Computed values

formula  space group  system  method  remark  result
ruthenium(III) oxide (Ru2O3)  Pbcn  -  DFT (r2SCAN)  -  density 8.26 g/cm³; cohesive energy 5.16 eV/atom
Ge1 Mn6 O8  I-4  -  r2SCAN+U  -  volume 12.3 Å³ per atom
molybdenite (molybdenum disulfide)  P63/mmc  (0001) facet  r2SCAN+rVV10  -  surface energy 0.19 J/m²
AlRuO4 (aluminum ruthenium oxide)  I41md  -  a study of an altermagnet's splitting in HSE06 (with r2SCAN's k-mesh correction)  from a coarse k-mesh  mean altermagnetic splitting in HSE06 0.151 eV
HfMo3O6 (hafnium molybdenum oxide)  C2  -  DFT (r2SCAN)  -  density 7.79 g/cm³; energy above competing phases 121 meV/atom; cohesive energy 6.31 eV/atom; states at Fermi level 0.19 per eV per atom
intermetallic Ta13Ir12Cu2  I4/mmm  -  DFT (r2SCAN)  -  net magnetic moment 0.00 μB per atom
ThZr2Se3S3  C2/m  -  r2SCAN+rVV10  -  density 5.46 g/cm³; cohesive energy 5.72 eV/atom
intermetallic SrSn4  R-3m  -  DFT (r2SCAN)  -  density 5.43 g/cm³; energy above competing phases 29 meV/atom; cohesive energy 3.30 eV/atom; states at Fermi level 0.06 per eV per atom
FeNb4Te4 (iron niobium telluride)  P4/mcc  -  DFT (r2SCAN)  the magnetic order is undecided  largest atomic moment 1.80 μB; magnetisation 0.00 T; size of the spin polarisation at Fermi level 0.00 %; lead of parallel spins over the best other order 0.0 meV per magnetic atom
Mn2MoO6  Pbcn  -  r2SCAN+U  -  net magnetic moment 0.89 μB per atom
Mn8Si (manganese silicide)  R-3  -  DFT (r2SCAN)  -  formation energy -0.05 eV per atom
Ag1 Cd1 Cu1 Ge1 Se4(103) surface  I-4  -  r2SCAN+rVV10  -  surface energy 0.51 J/m²
ZnHfN (zinc hafnium nitride)  P4/nmm  -  DFT (r2SCAN)  -  net magnetic moment 0.00 μB per atom
Re6MnB3  P63mc  -  DFT (PBEsol)  -  largest atomic moment 0.87 μB; magnetisation 0.00 T; size of the spin polarisation at Fermi level 0.00 %; lead of parallel spins over the best other order -6 meV per magnetic atom
Ir4Ge3 (iridium germanide)  I-43d  -  DFT (r2SCAN)  -  volume 16.8 Å³ per atom
Pd2SnRuTe6 (palladium tin ruthenium telluride)  P21/c  non-spin-polarized  r2SCAN+rVV10  -  volume 24.1 Å³ per atom